Computed values

With GFN1-xTB (tight binding), we obtain for orthorhombic ordered AlP₀.₂₅As₀.₇₅ (Amm2, #38) (remark: without LO-TO splitting) a highest-frequency Γ mode without LO–TO splitting of 392 1/cm. With WC, we obtain for cubic Ga1 Se1 (Fm-3m, #225) a mean density of states in a window of roughly ±0.2 eV centred on EF of 0.413 states/eV per atom and an average electron speed at the Fermi level of 9.953 10⁵ m/s. Calculations on CaO (Pm-3m) with rSCAN yield an average electron effective mass of 0.62 mₑ. Experiment gives CaO (phase not stated) an electron mass of 0.68 m_e (700 to 800 K, polaron, Hall mobility). Calculations on triclinic Os1 Ru1 Zr8 (P-1, #2) (uniaxially strained by +1.6% along [001]) with r2SCAN yield a maximum distance from Os to its first-shell neighbors of 2.835 Å and an average strain perpendicular to the loading direction of -0.464 %. Calculations on Ba2Ca2Hg2AsPBi2 (Cm) with PBEsol yield a ΔEf of -0.8 eV/atom. Calculations on C5H4F2OS2 (C2/c) (+1.5% biaxial strain in the (100) plane) with r2SCAN+rVV10 (remark: doubtful) yield an average electron effective mass of 2.68 mₑ. With r2SCAN, we obtain for CuNiAl (P3m1) a lowest Γ-point phonon frequency excluding acoustic modes (imaginary reported as negative) of 72.91 1/cm. With MS2, we obtain for tetragonal Cu6 Ta1 Te8 V1 (P-4m2, #115) a calculated smallest valence-to-conduction band gap at the same k-point of 1.006 eV.